Calculated properties

When O on C's site next to Sc on Si's site in 4H-SiC (space group P63mc) (on the hexagonal site of C and the quasi-cubic site of Si, net spin 0 μB at charge +1 and 1 μB at charge 0) is calculated with r2SCAN (remark: such barriers missed their lab check, and real ones can be far lower), the classical hole trapping barrier from configuration-coordinate potential energy curves, defect charge 0 before capture is 0.65 eV. We ran r2SCAN on a Zn substitutional on Ti in anatase TiO₂ (space group I4₁/amd) (net spin 2 μB at charge +2 and 1 μB at charge +1) (remark: the same atoms are lower as another defect; one charge would lose its carrier to a band; the host also self-traps holes; from an extrapolated curve; such barriers missed their lab check, and real ones can be far lower) and found that its classical hole trapping barrier from configuration-coordinate potential energy curves, defect charge +1 before capture is 0.15 eV. We ran DD-r2SCAN on a complex of a Ta substitutional on Hf and a Sn substitutional on Hf in monoclinic HfO₂ (net spin 0 μB at charge -1 and 1 μB at charge -2, in a metastable form at charge -1) (remark: such barriers missed their lab check, and real ones can be far lower) and found that its ΔE_b for electron capture, q = -1 (classical, from potential energy curves along the configuration coordinate) is 0.03 eV and its activation barrier for capture of an electron at charge -1, Marcus model is 0.03 eV. We ran HSE06 on P on Si's site next to P on Si's site in beta-Si3N4 (space group P63/m) (net spin 0 μB at charge 0 and 1 μB at charge -1) (remark: it has rearranged away from the named sites; one charge is never the lowest (negative U); from an extrapolated curve; such barriers missed their lab check, and real ones can be far lower) and found that its ΔE_b for electron capture, q = 0 (classical, from potential energy curves along the configuration coordinate) is 0.11 eV, its activation barrier for capture of an electron at charge 0, Marcus model is 0.12 eV and its E_b (Marcus), hole capture, q = -1 is 1.25 eV. We ran r2SCAN on a complex of a H interstitial defect and a Sn substitutional on Ga in GaN (net spin 1 μB at charge +1 and 0 μB at charge 0, in a metastable form at charge 0) (remark: one charge is never the lowest (negative U); from an extrapolated curve; such barriers missed their lab check, and real ones can be far lower) and found that its ΔE_b for electron capture, q = +1 (classical, from potential energy curves along the configuration coordinate) is 0.00 eV. When a complex of a missing O atom and a Ga substitutional on Zn in ZnO (net spin 0 μB at charge +3 and 1 μB at charge +2, in a metastable form at charge +3) is calculated with DD-r2SCAN (remark: one charge is never the lowest (negative U); the pair isn't bound at some charges; from an extrapolated curve; such barriers missed their lab check, and real ones can be far lower), the ΔE_b for electron capture, q = +3 (classical, from potential energy curves along the configuration coordinate) is 0.08 eV, the activation barrier for capture of an electron at charge +3, Marcus model is 0.04 eV and the E_b (Marcus), hole capture, q = +2 is 0.02 eV. When a Rh substitutional on Hf in HfZrO₄ (space group Pc) (net spin 1 μB at charge -2 and 0 μB at charge -3, in a metastable form at charge -3) is calculated with HISS (remark: a lower electronic state was found; one vibration describes it poorly; such barriers missed their lab check, and real ones can be far lower), the ΔE_b for electron capture, q = -2 (classical, from potential energy curves along the configuration coordinate) is 0.04 eV and the activation barrier for capture of an electron at charge -2, Marcus model is 0.03 eV. We ran HSE06 on a Co substitutional on Ge in rutile GeO₂ (space group P4₂/mnm) (net spin 2 μB at charge -1 and 3 μB at charge -2, in a metastable form at charge -1) (remark: a lower electronic state was found; from an extrapolated curve; such barriers missed their lab check, and real ones can be far lower) and found that its classical hole trapping barrier from configuration-coordinate potential energy curves, defect charge -2 before capture is 0.76 eV. We ran HSE06 on a Cu interstitial defect in α-Al₂O₃ (net spin 1 μB at charge +2 and 0 μB at charge +1) (remark: such barriers missed their lab check, and real ones can be far lower) and found that its ΔE_b for electron capture, q = +2 (classical, from potential energy curves along the configuration coordinate) is 2.44 eV, its activation barrier for capture of an electron at charge +2, Marcus model is 2.43 eV and its E_b (Marcus), hole capture, q = +1 is 0.30 eV. When a complex of a H interstitial defect and a Fe substitutional on Ga in monoclinic Ga₂O₃ (on the Ga site with 6 O neighbours at a mean 2.00 Å, net spin 5 μB at charge +1 and 4 μB at charge 0, in a metastable form at charge +1) is calculated with DD-r2SCAN (remark: such barriers missed their lab check, and real ones can be far lower), the ΔE_b for electron capture, q = +1 (classical, from potential energy curves along the configuration coordinate) is 0.11 eV and the activation barrier for capture of an electron at charge +1, Marcus model is 0.09 eV. We ran HSE06 on a complex of a K interstitial defect and a C substitutional on O in alpha-quartz SiO₂ (net spin 0 μB at charge +3 and 1 μB at charge +2) (remark: it has rearranged away from the named sites; the same atoms are lower as another defect; the pair isn't bound at some charges; an unsure charge correction; one vibration describes it poorly; such barriers missed their lab check, and real ones can be far lower) and found that its classical hole trapping barrier from configuration-coordinate potential energy curves, defect charge +2 before capture is 0.29 eV and its E_b (Marcus), hole capture, q = +2 is 0.17 eV. We ran HISS on substitutional Ir in Si (net spin 1 μB at charge 0 and 0 μB at charge -1) (remark: from an extrapolated curve; such barriers missed their lab check, and real ones can be far lower) and found that its ΔE_b for electron capture, q = 0 (classical, from potential energy curves along the configuration coordinate) is 0.02 eV. We ran HSE06 on a Na substitutional on Al in AlN (net spin 3 μB at charge +1 and 2 μB at charge 0) (remark: the spin is unsure; such barriers missed their lab check, and real ones can be far lower) and found that its classical hole trapping barrier from configuration-coordinate potential energy curves, defect charge 0 before capture is 0.06 eV and its E_b (Marcus), hole capture, q = 0 is 0.05 eV. We ran HSE06 on N on O's site in rutile SnO2 (space group P42/mnm) (net spin 1 μB at charge +4 and 2 μB at charge +3, in a metastable form at charge +4) (remark: it has rearranged away from the named sites; the same atoms are lower as another defect; one charge is never the lowest (negative U); an unsure charge correction; one vibration describes it poorly; such barriers missed their lab check, and real ones can be far lower) and found that its classical hole trapping barrier from configuration-coordinate potential energy curves, defect charge +3 before capture is 0.59 eV.